Calculated properties

compound	space group	system	method	cell volume per atom [Å³ per atom]
MgZnGeS4	I-4	+2.4% uniaxial strain along [110]	PET-OMat-S+D3(BJ) (machine-learned potential)	21.3